compound & symmetry & system & functional & remark & result \\
\hline
Zn3SSe2 & I-4m2, no. 119 & +2.4% biaxial strain in the (001) plane, other dimensions held & hybrid DFT (HSE06) & - & theoretical energy gap 2.46 eV \\
RaLi2GeSe4 & I-42m, no. 121 & -0.8% biaxial strain in the (001) plane & hybrid DFT (HSE06) & - & theoretical energy gap 2.42 eV \\
nickel sulfide NiS & F-43m, no. 216 & - & PET-OMAD-S (machine-learned potential) & - & relative total energy (R3m phase taken as zero) 42.27 meV per atom \\
MgSiPSb & I212121, no. 24 & - & MACE-MPA-0+D3(BJ) (machine-learned potential) & - & V/N 24.2 Å3/atom \\
yttrium aluminum oxide Y3AlO & Pm-3m, no. 221 & - & DFT (PBEsol) & - & νH 0.245; polycrystalline P-wave velocity 5.746 km/s; speed of sound (shear waves, polycrystal) 3.338 km/s; elastic-constant Debye temperature TD 403.5 K \\
CdMg2C3N6 & C2/m, no. 12 & - & hybrid DFT (HSE06) & - & theoretical energy gap 4.07 eV \\
Ag2ZnSnS4 & I-4 & - & TASK & - & theoretical energy gap 1.61 eV \\
intermetallic V4WCr & P4/mmm, no. 123 & - & SevenNet-l3i5 (machine-learned potential) & doubtful: the cell is unstable against strain in DFT & bulk modulus K 240 GPa \\
MoPt3 & Pmmn & +1.6% biaxial strain in the (100) plane & PET-OMat-S (machine-learned potential) & - & strain energy Es 10.29 meV per atom; average in-plane stress (tensile positive) 6.414 GPa \\
CuCaTeF & P4/nmm, no. 129 & -0.75% biaxial strain in the (001) plane & GW (G0W0 from HSE06) & - & theoretical direct gap Eg,dir 2.911 eV \\
Y6WO12 & R-3 & -1.5% biaxial strain in the (11-20) plane & DFT (r2SCAN) & - & strain energy Es 5.095 meV per atom; average in-plane stress (tensile positive) -4.116 GPa \\
ScNiSn & F-43m & - & DFT (PBEsol) & without LO-TO splitting & highest phonon wavenumber at q = 0 (without LO–TO splitting) 228 1/cm \\
intermetallic RhPt2Zn & I-4m2, no. 119 & - & PET-OMat-S (machine-learned potential) & - & lowest zone-center optical phonon frequency (negative if imaginary) 109.6 1/cm \\
scandium aluminum oxide Sc3AlO & Pm-3m, no. 221 & - & DFT (r2SCAN) & - & lattice parameter a 4.381 Å; volumetric mass density 3.513 g/cm³; average nearest-neighbor distance 2.372 Å \\
Si7C & I-42m, no. 121 & - & hybrid DFT (HSE06) & - & theoretical energy gap 0.98 eV \\
TaNb2C2 & R-3m & - & DFT (LDA) & - & density of states within about 0.2 eV of the Fermi energy 0.383 states/eV per atom \\
MoTeS4 & P2/m & - & rVV10 & doubtful: it relaxed to a cell whose proportions differ from the given one's by over 8% & lowest zone-center optical phonon frequency (negative if imaginary) 76.55 1/cm \\
cesium cadmium hydride Cs2CdH4 & I4/mmm, no. 139 & - & PET-MAD-S 1.6+D3(BJ) (machine-learned potential) & - & lowest zone-center optical phonon frequency (negative if imaginary) 19.60 1/cm \\
rhombohedral BiBaO3 & - & +1.6% uniaxial strain along [0001], other dimensions held & DFT (r2SCAN) & - & lowest zone-center optical phonon frequency (negative if imaginary) -39.47 1/cm \\
stannite ZnAg2GeS4 & - & - & r2SCAN50 & - & V/N 21.4 Å3/atom \\
ZnSrSbH & P3m1, no. 156 & - & PBEsol on HSE06 bands + SOC & - & isotropic average of the electron mobility at T = 300 K 190.1 cm2/V·s; electron mobility in the ab plane at 300 K 238.2 cm2/V·s; mobility of electrons parallel to the c axis at T = 300 K 93.90 cm2/V·s; direction-averaged hole drift mobility at 300 K 388.3 cm2/V·s; in-plane (ab) hole mobility at 300 K 530.1 cm2/V·s; c-axis μp at 300 K 104.6 cm2/V·s \\
CdMg7S5Se3 & P3m1 & - & PET-OMat-S (machine-learned potential) & - & bulk modulus K 50 GPa \\
Ta2CrRu & P4/mmm & - & BEEF-vdW & without LO-TO splitting & highest phonon wavenumber at q = 0 (without LO–TO splitting) 291 1/cm \\
palmierite-type Nb2Ba3O8 & - & -2.4% biaxial strain in the (0001) plane, other dimensions held & DFT (PBEsol) & without LO-TO splitting & highest phonon wavenumber at q = 0 (without LO–TO splitting) 865 1/cm \\
ordered Ta0.5Nb0.5As0.5P0.5 & Pmm2, no. 25 & -3% biaxial strain in the (001) plane, other dimensions held & SevenNet-l3i5 (machine-learned potential) & - & strain energy Es 48.12 meV per atom; average in-plane stress (tensile positive) -15.88 GPa \\
intermetallic CaAlLaAg & P4mm, no. 99 & - & hybrid DFT (HSE06) & - & heat of formation -0.30 eV atom⁻¹ \\
ordered Si0.5Ge0.5C & P-4m2, no. 115 & - & DFT (PBEsol) & - & bulk modulus K 204 GPa \\
B2 MnNi & - & +0.8% uniaxial strain along [110] & DFT (r2SCAN) & - & lowest zone-center optical phonon frequency (negative if imaginary) 257.1 1/cm \\
intermetallic MgLaAg2Ga2 & P-3m1, no. 164 & - & DFT (PBEsol) & - & lowest zone-center optical phonon frequency (negative if imaginary) 65.14 1/cm \\
ordered Hf1.5Ti2.5In & C2, no. 5 & - & optB88-vdW & - & density of states within about 0.4 eV of the Fermi energy 1.272 states/eV per atom \\
Au5Al & Cmmm & - & DFT (r2SCAN) & - & volumetric mass density 16.44 g/cm³; average nearest-neighbor distance 2.800 Å; lattice parameter a 3.999 Å; lattice constant b 12.17 Å; unit-cell edge length c 4.198 Å; Au-site bond length averaged over the 12 nearest neighbours 2.897 Å \\
ordered YAl0.75Ga0.25O3 & P-1, no. 2 & - & r2SCAN+rVV10 & - & V/N 10.3 Å3/atom \\